Simulation summary

Formula & Symmetry & Case & Method & Remark & Result \\
\hline
TiO$_{2}$ in the rutile structure with Si occupying 1 of the Ti sites in 8 formula units & - & (101) epi layer, fully strained to MoO$_{2}$, sp. gr. P1, a, b, c directions of the ideal rutile cell & DFT (LDA) & not checked against measurements; the cell is polar, so this may be a frozen ferroelectric's response; undoped rutile TiO2 comes out much too soft; includes local shifts around the defects & ionic polarization P$_{ion}$ (nominal charges) 4.7 μC/cm2 \\
AlMe2Cl adsorbed on bare α-MoO3(010) & - & intact molecule, surface coverage 0.77 nm^-2 & HSE06-D3//r²SCAN+rVV10 & not checked against measurements; the gap nearly closes, so it's sensitive to the cell and method; counts from the monomer, though the vapour can be largely dimers; at best metastable, as a reacted form is lower in r2SCAN+rVV10 & adsorption energy E$_{ads}$ (negative = exothermic) -0.82 eV \\
second transition state in the aqueous cleavage of the Si-O bond of Si(NHSiH3)2(OH)-OSiH3 (a cluster model of silicon oxynitride) by F⁻ & - & 3 further explicit waters, etchant at 1 mol/L, associative path; at this point: Si-O breaks & B3LYP-D4/C-PCM & - & internuclear distance of the scissile Si–O bond to the leaving group 2.614 Å; imaginary frequency magnitude 69 cm^-1 \\
InGaZnO$_{4}$ quenched into the amorphous state at 3 K ps⁻¹ & - & Ga atom (bonded to 4 O; 3.09 Å from the defect) at an O vacancy holding one H (charge +1; as H on metal; the missing O was bonded to 3 In and 1 Zn; nearest metals Zn at 2.0 Å, In at 2.0 Å, In at 2.7 Å, In at 3.1 Å and Ga at 3.3 Å) & DFT-r2SCAN & not checked against measurements; a learned potential made the glass; without the cell's charged background, about 0.2 eV higher per unit of positive charge; with the core hole its sign may differ & initial-state contribution to the Ga 1s binding energy shift from the average over Ga atoms in the defect-free film 0.09 eV; Ga 1s binding energy shift without final-state effects, relative to the same atom in the absence of the defect 0.08 eV \\
ScSi & Cmcm & (111) surface, outer planes as cut: Si/Sc/Sc/Si at depths of 0.0/0.1/0.7/0.9 Å, axes: 4.0 × 9.9 × 3.7 Å & RPBE//rev-vdW-DF2 & not checked against measurements & surface formation energy 1.09 J/m2 \\
C at the Σ5 (210)[001] symmetric tilt grain boundary in fcc Ir & - & interstitial, 3.03 solute atoms per nm² & DFT-r2SCAN & - & minimum C-Ir distance 2.04 Å; Bader charge on the carbon solute -0.62 e; Δδ$_{n}$ (normal expansion, relative to clean GB) 0.15 Å \\
an isolated pair of neutral P and Ge atoms & - & lowest electronic state found, relative to the separate atoms & scalar-relativistic CCSD(T) & not checked against measurements & two-body interaction energy at 0.5 Å separation 953.4 eV; two-body interaction energy at 0.6 Å separation 537.8 eV; two-body interaction energy at 0.7 Å separation 303.7 eV; two-body interaction energy at 0.8 Å separation 180.6 eV; two-body interaction energy at 0.9 Å separation 113.1 eV; two-body interaction energy at 1 Å separation 73.27 eV \\
atomic O adsorbed on Ru(0001) precovered with 0.6 cymene per nm² & - & 1.59 nm² cell, cymene: p-cymene & RPBE//rev-vdW-DF2 & the same calculation in rev-vdW-DF2 missed its lab check on clean surfaces & formation energy relative to H$_{2}$O(g) and H$_{2}$(g) -0.24 eV \\